Simulation summary

[r2SCAN meta-GGA] intermetallic SrFeAl4 (Pmma): elastic constant (C11) = 138 GPa, elastic constant (C12) = 52.0 GPa, elastic constant (C13) = 15.7 GPa, elastic constant (C22) = 115 GPa, elastic constant (C23) = 36.5 GPa, elastic constant (C33) = 79.1 GPa
[r2SCAN+U] Ra2Cu(PO4)2 (C2/m): mean field temperature = 37 K, Curie Weiss temperature = -38 K, magnon bandwidth = 19 meV, fastest magnon speed = 15 km/s